Calculated properties

Compound  Case  Functional  Remark  Dissociation energy at 0 K [eV]
the gas-phase dissociation ZnEt(NiPr2)⁻ → Zn(NiPr2) + C2H5⁻  -  ωB97M-V//ωB97X-D3(BJ)  not checked against measurements; the ion is at best metastable  2.84
loss of H⁻ from gaseous GaHBr2⁻ to give GaBr2  -  ωB97M-V//ωB97X-D3(BJ)  not checked against measurements  3.81
H atom loss from gas-phase TiHF3⁻ to give TiF3⁻  -  ωB97M-V//ωB97X-D3(BJ)  not checked against measurements  2.94
the gas-phase dissociation Zr(OEt)4⁺ → Zr(OEt)3⁺ + OEt  -  ωB97M-V//ωB97X-D3(BJ)  not checked against measurements; a structure keeps a stray imaginary mode  1.81
reaction GaCl2Br⁺(g) → GaClBr(g) + Cl⁺(g)  -  ωB97M-V//ωB97X-D3(BJ)  not checked against measurements  6.24
reaction SnF3Br⁺(g) → SnF3⁺(g) + Br(g)  -  ωB97M-V//ωB97X-D3(BJ)  not checked against measurements  1.54
gas-phase dissociation MgCp(SH)⁻ → Mg(SH)⁻ + Cp  -  ωB97M-V//ωB97X-D3(BJ)  not checked against measurements  2.33
gas-phase dissociation GeCl2(NMe2)⁺ → GeCl(NMe2)⁺ + Cl  -  ωB97M-V//ωB97X-D3(BJ)  not checked against measurements  2.90
gas-phase dissociation GaBr3(PMe3)⁺ → GaBr2(PMe3) + Br⁺  -  ωB97M-V//ωB97X-D3(BJ)  not checked against measurements  6.51
loss of I⁻ from gaseous GeI2⁻ to give GeI  -  ωB97M-V//ωB97X-D3(BJ)  not checked against measurements  1.54
gas-phase dissociation HfCp2(OMe)2⁻ → HfCp(OMe)2⁻ + Cp  -  ωB97M-V//ωB97X-D3(BJ)  not checked against measurements; more diffuse functions might bind the anion more; the ion is at best metastable  3.31
the gas-phase dissociation InH2(tBu)⁺ → InH(tBu) + H⁺  -  ωB97M-V//ωB97X-D3(BJ)  not checked against measurements  8.91
reaction OsOF3⁺(g) → OsOF2(g) + F⁺(g)  -  ωB97M-V//ωB97X-D3(BJ)  not checked against measurements  10.24
gas-phase dissociation SiH2(vinyl)⁺ → SiH2 + C2H3⁺  -  ωB97M-V//ωB97X-D3(BJ)  not checked against measurements  4.51
reaction SnCl4(OH2)⁺(g) → SnCl3(OH2)⁺(g) + Cl(g)  -  ωB97M-V//ωB97X-D3(BJ)  not checked against measurements  0.52
gas-phase dissociation Hdmpd⁺ → (CH3)2CCHCCH2⁺ + CH3  parent molecule: 2,4-dimethyl-1,3-pentadiene  ωB97M-V//ωB97X-D3(BJ)  not checked against measurements  2.35
gas-phase dissociation SiMe3I⁻ (in loosely held pieces) → SiMe3⁻ + I  -  ωB97M-V//ωB97X-D3(BJ)  not checked against measurements; the ion is at best metastable; a dipole-bound anion wouldn't show in this basis  2.38
the gas-phase dissociation LaCl3(AsH3)⁺ → LaCl3 + AsH3⁺  -  ωB97M-V//ωB97X-D3(BJ)  not checked against measurements  1.07
gas-phase dissociation PH2(OSiMe3)⁺ → PH2⁺ + OSiMe3  -  ωB97M-V//ωB97X-D3(BJ)  not checked against measurements  5.32
gas-phase dissociation TaF4(OiPr)⁺ → TaF3(OiPr)⁺ + F  -  ωB97M-V//ωB97X-D3(BJ)  not checked against measurements  2.31
gas-phase unimolecular decomposition of the Ga(SiCl3)Cl2 cation to the GaCl2 cation and neutral SiCl3  -  ωB97M-V//ωB97X-D3(BJ)  not checked against measurements  1.21
reaction AuF⁺(g) → Au⁺(g) + F(g)  -  ωB97M-V//ωB97X-D3(BJ)  not checked against measurements; includes a large, rough spin-orbit shift  1.20
the gas-phase dissociation Si(NEtMe)(OMe)2⁺ → Si(NEtMe)(OMe) + OCH3⁺ (rearranged)  -  ωB97M-V//ωB97X-D3(BJ)  not checked against measurements  4.31
the gas-phase dissociation PtOF⁻ → PtO + F⁻  -  ωB97M-V//ωB97X-D3(BJ)  not checked against measurements  4.18